HSE06 run on KAlSiS4 (I-4) finished: net magnetic moment μ = 0.00 Bohr magnetons per atom
r2SCAN+U run on Li3FePdO5 (P21/m) finished: ρ_calc = 4.76 g cm⁻³, energy relative to competing phases = 52 meV per atom
r2SCAN run on RuVO4 (Cc) (remark: the magnetic order is undecided) finished: max. atomic moment = 0.51 μB, μ_0M = 0.00 T, abs((N_↑ − N_↓)/(N_↑ + N_↓)) at E_F = 0.0 %, FM stabilisation energy against the most favourable competing order = -2 meV per magnetic atom
r2SCAN run on CsTl4F5 (P21/m) finished: average volume per atom = 24.3 Å3/atom
r2SCAN run on Ce2Ni3Zn14 (R-3m) (remark: the magnetic order is undecided) finished: net magnetic moment μ = 0.10 Bohr magnetons per atom
r2SCAN run on Cs3FeS3 (P-62m) finished: average volume per atom = 37.6 Å3/atom
r2SCANh run on MgCd3B4O10 (P1) finished: enthalpy of formation = -2.25 eV per atom
r2SCAN+rVV10 run on TlInO2 (Ima2) finished: ρ_calc = 8.06 g cm⁻³, cohesion energy = 3.99 eV per atom